Computed values

r2SCAN predicts that Co3Pd5 (P4/mmm) has a mean Bader charge (Co) of 0.46 e and a mean Bader charge (Pd) of -0.27 e.
r2SCAN gives Nb3VMn8 (P1) a mean Bader charge (Nb) of 0.63 e, a mean Bader charge (V) of 0.73 e and a mean Bader charge (Mn) of -0.33 e.
r2SCAN+U gives Ce3PuO7 (Cmcm) a mean Bader charge (Ce) of 2.26 e, a mean Bader charge (Pu) of 2.39 e and a mean Bader charge (O) of -1.31 e.
r2SCAN predicts that Mn2Ni5As3 (Cmc2_1) has a mean Bader charge (Mn) of 0.90 e, a mean Bader charge (Ni) of -0.04 e and a mean Bader charge (As) of -0.54 e.
r2SCAN gives Ti4In3Al (P4/mmm) a mean Bader charge (Ti) of 0.82 e, a mean Bader charge (In) of -0.83 e and a mean Bader charge (Al) of -0.79 e.
r2SCAN+rVV10 predicts that MnP2S6 (R3) has a mean Bader charge (Mn) of 1.33 e, a mean Bader charge (P) of 1.25 e and a mean Bader charge (S) of -0.64 e.
r2SCAN predicts that Ti3VS4 (P2/m) has a mean Bader charge (Ti) of 1.48 e, a mean Bader charge (V) of 1.27 e and a mean Bader charge (S) of -1.42 e.
r2SCAN gives PdPtBi (C2/m) a mean Bader charge (Pd) of -0.17 e, a mean Bader charge (Pt) of -0.46 e and a mean Bader charge (Bi) of 0.63 e.